DFT results

LaY$_{2}$O$_{4}$ (Cmcm, orthorhombic), (001)-plane biaxial strain: +0.75% | HISS | theoretical band gap 0.00 eV
SnGe$_{3}$Se$_{2}$Te$_{2}$ (R3m, rhombohedral), -1.5% strain applied along the [1-100] axis | rev-vdW-DF2 (remark: doubtful: the gap is so narrow that the bands may be inverted) | electron effective mass 0.32 electron masses
ZnRhSi2 (P4/nmm) | r2SCAN | theoretical band gap 0.00 eV
Ruddlesden–Popper Sr3Ti2O7 (I4/mmm), +0.75% biaxial strain in the (100) plane | MACE-MPA-0+D3(BJ) (machine-learned potential) | energy relative to the unstrained cell 1.335 meV/atom | mean in-plane stress, positive in tension 2.157 GPa
RhCoNi$_{2}$Cu$_{2}$ (Cm, monoclinic) | HISS | theoretical band gap 0.00 eV
Ca2IrInO6 (C2/m) | MACE-MPA-0 (machine-learned potential) (remark: without LO-TO splitting) | highest zone-center phonon 648 cm⁻¹
β-BBO, -2% strain applied along the [0001] axis | HSE06 | theoretical smallest direct gap 6.767 eV
LiNbO3-type TiMnO$_{3}$, at 10 gigapascals | r2SCAN | change in volume -4.859 %
Ru$_{3}$Ni$_{3}$Ge$_{2}$Si$_{2}$ (Cm, monoclinic), (010)-plane biaxial strain: +0.5% | r2SCAN | volume 13.8 Å³ per atom
MgBeZn$_{4}$S$_{6}$ (Cm, monoclinic) | r²SCAN0 | theoretical smallest direct gap 4.885 eV
Ru$_{2}$Ir$_{9}$Co (P4/mmm, tetragonal), (001)-plane biaxial strain: +1.2% | PET-OMat-S (machine-learned potential) | energy relative to the unstrained cell 6.683 meV/atom | mean in-plane stress, positive in tension 6.182 GPa
inverse perovskite Sr$_{3}$SnO, (001)-plane biaxial strain: -3% | PBEsol | energy relative to the unstrained cell 17.72 meV/atom | mean in-plane stress, positive in tension -3.840 GPa
Bi$_{6}$S$_{2}$Te$_{7}$ (C2/m, monoclinic), (100)-plane biaxial strain: -4.5% | LDA | theoretical smallest direct gap 0.549 eV
Y3Ga2SnGe (Cm) | r²SCAN+SOC | density of states within about 0.2 eV of the Fermi level 0.541 states/eV per atom
Nb4Mo8IrRh3 (Cm), +3% biaxial strain in the (001) plane | PBEsol | theoretical band gap 0.00 eV
Fe$_{5}$Ni$_{7}$ (C2/m, monoclinic) | r2SCAN | density of states within about 0.4 eV of the Fermi level 0.732 states/eV per atom | spin polarisation near the Fermi level -62.21 % | largest spin moment on one atom 2.920 μB
rhombohedral samarium oxyfluoride | SOGGA (remark: doubtful: it includes the strain energy of another functional's geometry) | formation energy -3.54 eV per atom
Sn$_{3}$Se$_{4}$Te$_{2}$ (P3m1, trigonal) | r²SCAN+D3(BJ) | density 6.114 g/cm³ | mean distance to the nearest neighbour 2.797 Å | lattice constant a 3.992 Å | lattice constant c 18.25 Å | mean distance from the Sn site to its 6 nearest neighbours 2.924 Å
KTlCdHfS4 (I222) | PET-OMat-S+D3(BJ) (machine-learned potential) | shear modulus (Hill average) 9.17 GPa | Young's modulus (Hill average) 24.84 GPa | Poisson's ratio (Hill average) 0.355 | longitudinal speed of sound in a polycrystal 2.715 km/s | transverse speed of sound in a polycrystal 1.287 km/s | elastic Debye temperature 147.7 K
CrPtGa (P3m1) | HSE06 (remark: doubtful: the cell is unstable against strain in DFT) | shear modulus (Hill average) 41.96 GPa | Young's modulus (Hill average) 114.6 GPa | elastic constant C11 225.3 GPa | elastic constant C12 154.8 GPa | elastic constant C13 73.75 GPa | elastic constant C33 229.8 GPa
TiMo4Al (C2/m), -1.5% uniaxial strain along [001] | r2SCAN | volume 15.5 Å³ per atom
In$_{3}$Ga$_{2}$P$_{4}$As (I-4m2, tetragonal), at 1.5 gigapascals | r2SCAN | volume 23.5 Å³ per atom
Ga4Al3P4As3 (Imm2) | LDA | volume 20.9 Å³ per atom
In$_{3}$Al$_{2}$P$_{5}$ (R3m, rhombohedral), (11-20)-plane biaxial strain: -3% | PBEsol | volume 22.5 Å³ per atom